{"compound": "Zr₃MoC₄", "space_group": "No. 166", "method": "DFT (r2SCAN)", "lattice constant a [angstrom]": 3.266, "c-axis lattice parameter [angstrom]": 31.94}
{"compound": "CaMg₄Hf", "space_group": "No. 187", "method": "DFT-PBE", "lattice constant a [angstrom]": 5.987, "c-axis lattice parameter [angstrom]": 9.535}
{"compound": "merenskyite (PdTe₂)", "method": "DFT-PBEsol", "lattice constant a [angstrom]": 4.035, "c-axis lattice parameter [angstrom]": 5.087, "crystallographic density D_x [g/cm3]": 8.370, "average nearest-neighbor distance [angstrom]": 2.697, "minimum interatomic distance [angstrom]": 2.697, "experimental value": "a = 4.036, c = 5.13 Å (CdI2 type, polycrystal), density = 8.3 g/cm³ (Cd(OH)2 (C6) type, single crystal, X-ray density)"}
{"compound": "Th2Sn3Bi3", "space_group": "R-3m", "method": "DFT (r2SCAN)", "lattice constant a [angstrom]": 6.862, "c-axis lattice parameter [angstrom]": 16.82}